Computed values

Within r2SCAN, L12 TaCo3 in Pm-3m is found to have a maximum magnetic moment on an individual atom of 0.84 Bohr magnetons, a net magnetization of 0.45 T, an absolute value of the spin polarization at E_F of 92 % and an E(lowest non-FM order) − E(FM) of 25 meV per magnetic atom.

Cu16YLa15O48 in #8 was studied in r2SCAN+U, where its maximum magnetic moment on an individual atom equals 0.80 Bohr magnetons and its net magnetization equals 0.00 T.

GdAgNa2Br6 in #14 was studied in r2SCAN+rVV10 (remark: the magnetic order is undecided), where its maximum magnetic moment on an individual atom equals 6.96 Bohr magnetons, its net magnetization equals 0.29 T and its E(lowest non-FM order) − E(FM) equals 0.0 meV per magnetic atom.

AlBe2Ru2 in #127 was studied in r2SCAN, where its maximum magnetic moment on an individual atom equals 0.38 Bohr magnetons, its net magnetization equals 0.00 T, its absolute value of the spin polarization at E_F equals 0.00 % and its E(lowest non-FM order) − E(FM) equals -11 meV per magnetic atom.

Ba3Bi2RuO9 in P-3c1 was studied in r2SCAN, where its maximum magnetic moment on an individual atom equals 1.63 Bohr magnetons, its net magnetization equals 0.00 T, its absolute value of the spin polarization at E_F equals 0.00 % and its E(lowest non-FM order) − E(FM) equals -10 meV per magnetic atom.

Within r2SCAN, CoSrAsH in #129 (remark: the magnetic order is undecided) is found to have a maximum magnetic moment on an individual atom of 0.62 Bohr magnetons, a net magnetization of 0.10 T, an absolute value of the spin polarization at E_F of 35 % and an E(lowest non-FM order) − E(FM) of 0.0 meV per magnetic atom.

GaGdO3 in #62 was studied in PBE0, where its maximum magnetic moment on an individual atom equals 6.87 Bohr magnetons, its net magnetization equals 0.00 T and its E(lowest non-FM order) − E(FM) equals -1 meV per magnetic atom.

Within r2SCAN, quadruple perovskite YCu3Fe4O12 in Im-3 is found to have a maximum magnetic moment on an individual atom of 3.35 Bohr magnetons, a net magnetization of 0.84 T, an absolute value of the spin polarization at E_F of 83 % and an E(lowest non-FM order) − E(FM) of 17 meV per magnetic atom.